At the LDA level, wurtzite BeO with Mg on 25% of the cation sites (stress-free, one quasi-random Be36Mg12O48 cell, uniform polarization reversal through the layered hexagonal structure) shows a ferroelectric polarization Ps along c, half of the total reversal 2P_s of 107.2 μC/cm2.
At the RPBE on r2SCAN+rVV10 geometries level, Ca/InSe monolayer with one upper-face Se monovacancy (one Ca atom, no substrate) (remark: the same calculation in r2SCAN+rVV10 missed its lab check) shows a saddle-point energy for passing through, measured from the free-atom limit of -0.63 eV and a ΔETS for passing through the sheet (ref. adatom on pristine sheet) of 0.32 eV.
At the r2SCAN on r2SCAN+rVV10 geometries level, a surface Si atom (bonded to 2 Si and Ge, and to F of the adsorbate; 3.3 Å below the adsorbate-free surface's top heavy atom) beside reacted ClF3 (split into Cl (on Si) and 3 × F (on Si)) on Si0.5Ge0.5(100)-(2×1), with one Cl on each dimer atom (coverage 0.82 per nm²) (remark: one random arrangement of the alloy; other products may be lower) shows a net Bader charge of the silicon atom in the ground state of 0.96 e and a Bader charge of Si with the core hole (hole charge included) of 0.00 e.
According to r2SCAN+rVV10, the reaction Ca-O + NH3 → Ca-NH2 + H-O of one molecule with one Ca-O bond in CaMgSi2O6 (amorphous) (at one 2.31 Å bond picked for a low transition state and for a low product, with the attacked Ca bonded to 6 O, and the leaving O to 1 Si and 2 Ca at angles of 108° and 132° to the bond, with the molecule beside it, before it reacts) (remark: a learned potential made the glass; other bonds change too) has a distance between the attacked Ca and the leaving O of 2.36 angstrom, a distance of the molecule's nitrogen atom from the attacked calcium atom of 3.23 angstrom, a N(molecule)–H(transferred) distance of 1.03 angstrom and an O(leaving)–H(transferred) distance of 1.64 angstrom.
According to r2SCAN+rVV10 with HSE06 band edges, interstitial Ag in rock-salt PbSe (Fm-3m) (in the growth that favours it most, with chemical potentials relative to the elements of 0 eV for Ag) (remark: a lower state may be missing; not checked against measurements) has an E_form at the VBM (q = +1) of 0.72 eV and a defect formation energy E^f for a mid-gap Fermi level of 1.08 eV.
According to r2SCAN, the In-H pair (In_{Ga}–H_{i}) in GaN (charge-state-specific ground-state geometry) (remark: not checked against measurements) has a lowest principal value of the force dipole tensor at defect charge q = +1, Fermi level at the top of the valence band (positive when it dilates the crystal) of 10.4 eV, a P2 (principal elastic dipole components ordered P1 ≤ P2 ≤ P3, positive = expansive), q = +1, EF = E_VBM of 13.7 eV and an elastic dipole tensor, max. principal value (q = +1, EF at VBM, > 0 for expansion) of 16.3 eV.
At the ωB97X-D3(BJ) level, the pre-reactive complex for gas-phase ligand exchange between YCl3 and SiH2I2 to form YCl2I and SiH2ClI (S = 0) shows an Y–Cl separation for the bond that undergoes scission in the reaction of 2.46 angstrom, a Mayer bond order of the reaction's scissile Y–Cl bond of 0.97, a Si–I separation for the bond that undergoes scission in the reaction of 2.43 angstrom, a Mayer bond order of the reaction's scissile Si–I bond of 1.09, a r_Y–I (bond formed during the reaction) of 3.14 angstrom and an yttrium-iodine bond order from Mayer analysis for the bond that the reaction forms of 0.30.
At the r2SCAN with HSE06 band edges level, substitutional Er on the Al site (ErAl) in ordered Ga0.75Al0.25P (P-43m, No. 215) (alloy with ordered site occupancies) shows a sole stable charge state of 0.00 e.
According to r2SCAN, the polar-face nitrided SiO2/4H-SiC interface with a C adatom dangling bond over a second-layer C, backed by three Si (0.5 Å into the amorphous SiO2 from interface 1, the Si face, (0001), of 4H-SiC against nitrided SiO2, total charge +1, reaction: C-H → bare C + H in a nearby bond) (remark: one path at one site in one model; a route with other bond changes is lower; the bonds that change differ from those named; an end point may not be fully relaxed; more than one step, with one saddle converged; the path dips below its end; only H's modes are counted; the same calculation in HSE06 missed its lab check) has a change in forward barrier height due to zero-point energy, for hydrogen of -0.155 eV, a ΔZPE of the forward barrier for D of -0.109 eV, a ΔZPE‡_rev (H) of -0.176 eV, a zero-point energy correction to the reverse barrier for deuterium of -0.124 eV, a zero-point energy correction to the reaction energy, with hydrogen of 0.021 eV and a ZPE(final state) − ZPE(initial state), D isotope of 0.015 eV.
According to r2SCAN+rVV10//rev-vdW-DF2, NH* → H* + N* on Rh(100) (remark: the same calculation in rev-vdW-DF2 missed its lab check) has an intrinsic activation energy of the surface step, from the adsorbed reactant of 1.46 eV.
At the PBEsol ΔSCF on r2SCAN geometries level, Pt on Hf's site in HfZrO4 (Pc) (polar orthorhombic phase, Hf and Zr in alternate (001) planes, charge -4, atom: Hf with 7 O at 2.10 to 2.38 Å and 1 Pt at 2.61 Å, 2.6 Å from the defect) (remark: such values missed their lab check, which had only other elements; the frozen core may make Hf's shifts 10 to 20% too large) shows a Hf 4f core-electron binding energy shift (ΔCEBE) relative to the pristine lattice of -0.82 eV.
At the HSE06 level, the P-Ti pair (PSi–TiHf) in HfSiO4 (I4_1/amd, No. 141) (charge -2, spin 1/2, about C1 symmetry, nucleus: Si with 4 O at 1.62 to 1.63 Å, 3.46 Å from the atom with the most spin) shows a spin density integrated over the atom's Voronoi cell of 0.001 electrons, a local s-channel spin population (PAW-sphere projection) of 0.001 electrons and a spin-up minus spin-down p occupation in the atom's PAW sphere of 0.001 electrons.
At the BEEF-vdW on rescaled rev-vdW-DF2 geometries level, Mg substituting for one Si atom 5.4 Å below the Si-terminated (021) surface of TiSi2 in the C49 structure (lattice parameters a < c < b) (remark: the same calculation in rev-vdW-DF2 missed its lab check on pure metals; the real surface would probably be partly covered by its own adatoms) shows a ΔE_sub (Mg from Mg(s), Si to Si(s)) of 1.30 eV.
At the HSE06 + transition-state theory with r2SCAN prefactors level, an O vacancy with one H inside, in amorphous GaZnO (cation ratio Ga:Zn = 5:1) (site average) (remark: a learned potential made the glass; not checked against measurements) shows a common logarithm of the jump frequency in s⁻¹ for the lowest-barrier H migration step among metal cations, charge state +1, at 250 °C of -1.4 and a common logarithm of the jump frequency in s⁻¹ for the lowest-barrier H migration step among metal cations, charge state +1, at 400 °C of 1.8.
According to HSE06, an O vacancy in amorphous In-Al-Zn oxide (In:Al:Zn = 3:1:2) (mean over sites, Fermi level at the conduction band minimum, against ½O2) (remark: a learned potential made the glass; not checked against measurements; some of its traps are shallow in r2SCAN, and may ionise in a larger cell) has a charged-state formation energy (q = 0) of 3.58 eV.
At the HSE06 ΔSCF on r2SCAN+rVV10 geometries level, a Cl atom (bonded to 3 Zn of the surface) of reacted SiCl4 (split into Cl3Si (on S and Zn) and Cl (on Zn)) on bare zinc-blende ZnS(110) (coverage 0.82 per nm²) (remark: not checked against measurements; other products may be lower) shows a Cl 2p3/2 XPS chemical shift referenced to the Cl atom bonded to Si in the free SiCl4 molecule of -2.03 eV.
At the harmonic transition-state theory on optB88-vdW//rev-vdW-DF2 level, the reaction Hf(NH2)Cp2* → HfCp2(NH)* + H* on Hf/N-terminated HfN(100) (remark: the same calculation in rev-vdW-DF2 missed its lab check on barriers) shows a log10 k_fwd (s⁻¹) at 200 °C of 3.0, a log10 k_fwd (s⁻¹) at 300 °C of 4.7 and a log10 k_fwd (s⁻¹) at 400 °C of 6.0.
According to r2SCAN, a Zn atom (bonded to 4 O; 3.20 Å from the defect) at an O vacancy holding one H (charge -1; as H on metal; the missing O was bonded to 4 Zn; nearest metals Zn at 1.7 Å, Zn at 1.8 Å, Zn at 2.3 Å, Zn at 3.2 Å and Zn at 3.4 Å) in amorphous In-Zn-O with In:Zn = 1:2 (remark: such values missed their lab check; a learned potential made the glass; it may ionize in a larger cell; metals trap two of the electrons, and in HSE06 such forms are almost never as stable as charge +1; includes a lasting rearrangement of the glass) has a C_Q(⁶⁷Zn) of -16.0 MHz and an asymmetry ηQ of the quadrupole coupling tensor of 0.87.
According to DD-PBE0, oxygen interstitial defect in a-In-Zn-O, In/Zn = 5/1 (site where it relaxes to a peroxide ion at charge 0, O bonded to Zn (2.02 Å), Zn (2.04 Å), In (2.26 Å) and its partner O to In (2.14 Å), In (2.15 Å)) (remark: a learned potential made the glass; not checked against measurements, and a related check on crystals missed; one site in one model; includes a lasting rearrangement of the glass) has an Ec − ε(0/2−) of 0.80 eV and an ε(0/2−) − Ev of 1.74 eV.
According to PBEsol ΔSCF on r2SCAN+rVV10 geometries, a C atom (bonded to 2 H and 2 C; one of 2 alike) of intact adsorbed Ru(EtCp)2 on pristine (001) facet of m-HfO2 (θ = 0.95 nm⁻²) (remark: its lab check passed, but had no case like this; the surface is metastable, as it has a lower form; partly dissociated, with a bond stretched by over 18%; a bond of the surface opens) has an EB(C 1s) (adsorbate-free surface E_vac = 0, calibrated to one experimental line) of 290.38 eV.
According to r2SCAN, interstitial N in ZrSi2 (Cmcm) (remark: not checked against measurements) has a ΔEf relative to the most stable N site (Zr-rich limit set by E_f = 0 for a native defect) of 0.84 eV, a ΔEf relative to the most stable N site (Si-rich limit set by E_f = 0 for a native defect) of 1.43 eV and a defect formation energy relative to the lowest-energy N site, with chemical potentials halfway between their extremes of 0.06 eV.
According to harmonic transition-state theory on RPBE//rev-vdW-DF2, the reaction O3* → O2* + O* on Ru(10-15) precovered with 0.6 cymene per nm² (1.69 nm² cell, cymene: p-cymene) (remark: an adsorbed state may be short-lived; it may split as it lands; the search may have missed a lower arrangement of the layer; no saddle, as the path falls straight to the products; may be too fast, as any rise to the separated fragments isn't counted; a reactant or product has no intact minimum) has a log₁₀(k_−1/s⁻¹), reverse step, per site with θ = 1 for each reacting adsorbate, T = 300 °C of -20.9.
According to ωB97M-V/C-PCM//B3LYP-D4, the aqueous cleavage of the Si-Ge bond of Si(OH)2F-GeH3 (a cluster model of SiGe) by OH⁻ (3 further explicit waters, etchant at 1 mol/L, associative path) (remark: this method missed its lab check; ωB97M-V's barriers for Ge and SiGe are far above those from measured etch rates) has a ΔG‡ at 25 °C (maximum rise in G from the reactants or any prior minimum) of 43.0 kJ mol⁻¹ and a log10 k (Eyring, per bond, k in s⁻¹, 25 °C, 1 M etchant) of 5.3.
At the binary-encounter-Bethe (BEB) theory on G0W0 levels//ωB97X-D3(BJ) level, gaseous Sb(CF3)2 (name: bis(trifluoromethyl)antimony) (remark: not checked against measurements) shows a total ionization cross section at an incident electron energy of 10 eV of 0.0445 Å², a total ionization cross section at an incident electron energy of 12 eV of 0.340 Å², a total ionization cross section at an incident electron energy of 15 eV of 1.06 Å², a total ionization cross section at an incident electron energy of 20 eV of 2.96 Å², a total ionization cross section at an incident electron energy of 30 eV of 7.15 Å² and a total ionization cross section at an incident electron energy of 50 eV of 11.5 Å².
According to rev-vdW-DF2, surface-bound atomic phosphorus on molybdenum (100) (1.3 phosphorus atoms per square nanometre, energetically most favourable site) has a P z-coordinate relative to the top atoms of the clean slab (positive towards vacuum) of 1.11 angstrom, a P–Mo nearest-neighbour distance of 2.48 angstrom and a P Bader charge of -0.88 e.
At the LDA level, a rutile cell of 8 TiO2 formula units with 2 Ti replaced with Sc and 1 O atom removed (lowest-energy config. found, fully strained (101) epi film on MoO2, SG P1) (remark: not checked against measurements; the film keeps a shear from its dopants' order) shows an in-plane strain imposed via the basal lattice parameter (positive = tensile) of 4.75 % and a film in-plane strain set through cell parameter c (positive in tension) of -8.77 %.
According to transition-state theory with Eckart tunneling on ωB97M-V//ωB97X-D3(BJ), the gas-phase abstraction Ga(C2H5)3 + Br → Ga(C2H4)(C2H5)2 + HBr (remark: the pair may be trapped as a complex) has a log10 of the ratio of reaction rate to collision rate at 100 °C in the high-pressure limit of -4.4, a log10 of the ratio of reaction rate to collision rate at 200 °C in the high-pressure limit of -4.0, a log10 of the ratio of reaction rate to collision rate at 300 °C in the high-pressure limit of -3.7 and a log10 of the ratio of reaction rate to collision rate at 400 °C in the high-pressure limit of -3.5.
At the optB88-vdW on rev-vdW-DF2 geometries level, an ordered monolayer of the amine C4H11N (R-NH2 → RNH2*, R = butyl) on bare (110)-oriented tantalum surface (packing density 4.35 molecules/nm², 1 per supercell) (remark: not checked against measurements; noisy by about 0.05 eV) shows a bare-substrate work function of 4.99 eV.
According to LAK on r2SCAN geometries, an O atom (bonded to 1 In and 2 Ga at 1.90 to 2.13 Å) in amorphous In-Ga oxide (In:Ga = 1:1) (defect-free, quenched sample 5) (remark: such values missed their lab check; a learned potential made the glass) has an electric quadrupole coupling constant C_Q of the O-17 nucleus of 3.68 MHz.
At the ωB97X-D3(BJ) level, the abstraction saddle point of the gas-phase reaction SiCl(CH3)3 + CH3 → SiCl(CH2)(CH3)2 + CH4 (doublet pathway) shows an imaginary-mode wavenumber (magnitude) of 1814 cm^-1, an overall charge on the first reactant's atoms by Hirshfeld (stockholder) partitioning of 0.00 e and an excess of spin-up over spin-down electrons on the first reactant's atoms of 0.49.
According to HSE06, substitutional Ta on the Ti site (TaTi) in rutile TiO2 (charge 0, spin 1/2, about C2v symmetry, nucleus: Ta with 6 O at 1.96 to 1.99 Å, part of the defect, 8.86 Å from the atom with the most spin) (remark: the defect's images may have set the spin's place) has a spin density integrated over the atom's Voronoi cell of 0.001 electrons and an atomic d spin population ρd (PAW sphere) of 0.001 electrons.
At the transition-state theory with Eckart tunneling on r2SCAN-D4//ωB97X-D3(BJ) level, the oxidative addition Ru(CH2CHCHCH2)(CO)2(g) + H2O(g) → RuH(CH2CHCHCH2)(OH)(CO)2(g) (remark: the same calculation in ωB97M-V missed its lab check on rates; part of the path wasn't followed, so the barrier may be higher; may be far slower at low pressure) shows a common logarithm of the high-pressure limiting rate coefficient in cm³ molecule⁻¹ s⁻¹ at 100 °C of -25.9, a common logarithm of the high-pressure limiting rate coefficient in cm³ molecule⁻¹ s⁻¹ at 200 °C of -23.3, a common logarithm of the high-pressure limiting rate coefficient in cm³ molecule⁻¹ s⁻¹ at 300 °C of -21.6 and a common logarithm of the high-pressure limiting rate coefficient in cm³ molecule⁻¹ s⁻¹ at 400 °C of -20.4.